Simulation summary

vdW-DF2 gives a sheet of S1 Se1 Sn1 (-1.5% in-plane uniaxial strain perpendicular to the shortest lattice vector) (remark: doubtful) an EA of 6.18 eV. LDA gives a sheet of magnesium monoxide an EA of 1.67 eV. PBE+D3 gives a sheet of tellurium(I) iodide (+0.75% in-plane biaxial strain) an EA of 4.33 eV. SCAN predicts that a sheet of Ge2PBr (+2.4% uniaxial strain along a shortest lattice vector, other dimensions held) has an EA of 4.67 eV. PBEsol gives a sheet of Sn2SSe an EA of 3.41 eV. PBEsol gives a sheet of Cd1 O4 Sn3 (remark: doubtful) an EA of 3.62 eV. PBE predicts that a sheet of Bi1 Sb1 Te3 has an EA of 4.47 eV. PW91 gives a sheet of ordered Hf0.5Zr0.5O2 (+2% in-plane uniaxial strain perpendicular to the shortest lattice vector) an EA of 3.69 eV. BLYP gives a sheet of As1 Br1 W1 (+0.5% in-plane biaxial strain) (remark: doubtful) an EA of 4.77 eV. r2SCAN predicts that a sheet of nickelous iodide has an EA of 4.63 eV. PBE+D3 gives a sheet of GaS an EA of 3.70 eV. PBE gives a sheet of GeBi2Te4 (+0.5% uniaxial strain in its plane, at right angles to a shortest lattice vector) (remark: doubtful) an EA of 4.33 eV. r2SCAN gives a sheet of Hf2 S3 Se3 Sn1 (-3% in-plane biaxial strain) an EA of 5.29 eV. r2SCAN predicts that a sheet of Hf1 Pt1 S2 Se2 (+0.8% in-plane biaxial strain) (remark: doubtful) has an EA of 5.22 eV. PBE predicts that a sheet of SnBiSbTe4 has an EA of 4.38 eV. PBE0@PBE predicts that a sheet of S1 Sb2 Te2 (-2.4% in-plane biaxial strain) has an EA of 3.57 eV.